[LAK on r2SCAN geometries] a-GaZnO (Ga:Zn = 2:1), Ga atom (bonded to 4 O; 3.71 Å from the defect) at interstitial H (charge -1; as H on metal; nearest metals Ga at 1.6 Å, Zn at 2.1 Å, Zn at 2.8 Å, Ga at 2.9 Å and Zn at 3.5 Å) (remark: such values missed their lab check; a learned potential made the glass; usually not the lowest form at this charge; includes a lasting rearrangement of the glass): quadrupole interaction constant C_Q of the ⁷¹Ga nucleus = 19.4 MHz
[DFT-r2SCAN] amorphous mixed oxide of indium, gallium and zinc in the atomic proportions 1:2:1, Ga atom (bonded to 5 O; 3.01 Å from the defect) at an O vacancy with one H 2.3 Å away (charge -1; as H on metal; the missing O was bonded to 1 In, 2 Ga and 1 Zn; the metals nearest to the vacant site are Ga at 1.6 Å, In at 1.7 Å, Ga at 2.5 Å, Zn at 2.6 Å and In at 3.7 Å) (remark: such values missed their lab check; a learned potential made the glass; metals trap two of the electrons, and in HSE06 such forms are almost never as stable as charge +1): quadrupole interaction constant C_Q of the ⁷¹Ga nucleus = -12.9 MHz, quadrupolar asymmetry = 0.14
[LAK on r2SCAN geometries] amorphous Ga2O3, Ga atom (bonded to 4 O; 2.40 Å from the defect) at interstitial H (charge -1; as a hydroxyl; nearest metals Ga at 2.4 Å, Ga at 2.4 Å, Ga at 2.9 Å, Ga at 3.3 Å and Ga at 3.4 Å) (remark: such values missed their lab check; a learned potential made the glass; metals trap two of the electrons; includes a lasting rearrangement of the glass): quadrupole interaction constant C_Q of the ⁷¹Ga nucleus = 21.2 MHz
[HSE06 on r2SCAN geometries] a-GaZnO (Ga:Zn = 5:1), Ga atom (bonded to 4 O; 2.66 Å from the defect) at interstitial H (charge -1; as H on metal; nearest metals Ga at 1.7 Å, Ga at 1.9 Å, Ga at 2.7 Å, Ga at 3.3 Å and Ga at 3.4 Å) (remark: such values missed their lab check; a learned potential made the glass; usually not the lowest form at this charge): quadrupole interaction constant C_Q of the ⁷¹Ga nucleus = 17.9 MHz
[HSE06 on r2SCAN geometries] amorphous mixed oxide of indium, gallium and zinc in the atomic proportions 1:4:1, Ga atom (bonded to 4 O; 3.63 Å from the defect) at an O vacancy (charge 0; the missing O was bonded to 3 Ga; nearest metals Ga at 1.5 Å, Ga at 1.7 Å, Ga at 2.5 Å, Ga at 3.3 Å and Ga at 3.5 Å) (remark: such values missed their lab check; a learned potential made the glass): quadrupole interaction constant C_Q of the ⁷¹Ga nucleus = 11.4 MHz
[r2SCAN with semicore states] amorphous In-Ga-Zn oxide (In:Ga:Zn = 3:2:1), Ga atom (bonded to 4 O at 1.84 to 1.89 Å), defect-free, quenched sample 6 (remark: such values missed their lab check; a learned potential made the glass): quadrupole interaction constant C_Q of the ⁷¹Ga nucleus = -9.2 MHz
[HSE06 on r2SCAN geometries] a-GaZnO (Ga:Zn = 1:1), Ga atom (bonded to 5 O; 3.60 Å from the defect) at an O vacancy holding one H (charge -1; as H on metal; the missing O was bonded to 2 Ga and 2 Zn; nearest metals Ga at 1.7 Å, Zn at 2.1 Å, Ga at 2.3 Å, Zn at 2.4 Å and Zn at 2.8 Å) (remark: such values missed their lab check; a learned potential made the glass; it may ionize in a larger cell; metals trap two of the electrons): quadrupole interaction constant C_Q of the ⁷¹Ga nucleus = -16.2 MHz
[DFT-r2SCAN] amorphous mixed oxide of indium, gallium and zinc in the atomic proportions 1:1:2, Ga atom (bonded to 4 O; 2.86 Å from the defect) at interstitial H (charge -1; as a hydroxyl; nearest metals Zn at 2.4 Å, In at 2.6 Å, In at 2.7 Å, Ga at 2.9 Å and Zn at 2.9 Å) (remark: such values missed their lab check; a learned potential made the glass; it may ionize in a larger cell; metals trap two of the electrons, and in HSE06 such forms are almost never as stable as charge +1; includes a lasting rearrangement of the glass): quadrupole interaction constant C_Q of the ⁷¹Ga nucleus = -10.5 MHz, quadrupolar asymmetry = 0.82
[HSE06 on r2SCAN geometries] a-InGaO (In:Ga = 1:5), Ga atom (bonded to 5 O; 3.97 Å from the defect) at an O vacancy with one H 3.2 Å away (charge -1; as H on metal; the missing O was bonded to 3 Ga; the metals nearest to the vacant site are Ga at 1.6 Å, In at 1.8 Å, Ga at 2.1 Å, Ga at 3.1 Å and Ga at 3.4 Å) (remark: such values missed their lab check; a learned potential made the glass; metals trap two of the electrons, and in HSE06 such forms are almost never as stable as charge +1): quadrupole interaction constant C_Q of the ⁷¹Ga nucleus = 18.5 MHz
[HSE06 on r2SCAN geometries] amorphous In-Ga-Zn oxide (In:Ga:Zn = 2:3:1), Ga atom (bonded to 4 O; to 5 O without the defect; 2.36 Å from the defect) at an O vacancy (charge 0; the missing O was bonded to 2 In and 2 Ga; nearest metals In at 1.9 Å, Ga at 1.9 Å, Ga at 2.4 Å, In at 2.4 Å and In at 3.6 Å) (remark: such values missed their lab check; a learned potential made the glass): quadrupole interaction constant C_Q of the ⁷¹Ga nucleus = 14.2 MHz
[HSE06 on r2SCAN geometries] amorphous In-Ga oxide (In:Ga = 1:2), Ga atom (bonded to 4 O; to 5 O without the defect; 2.40 Å from the defect) at an O vacancy (charge 0; the missing O was bonded to 1 In and 2 Ga; nearest metals Ga at 1.5 Å, In at 1.9 Å, Ga at 2.4 Å, In at 3.2 Å and Ga at 3.6 Å) (remark: such values missed their lab check; a learned potential made the glass): quadrupole interaction constant C_Q of the ⁷¹Ga nucleus = 20.7 MHz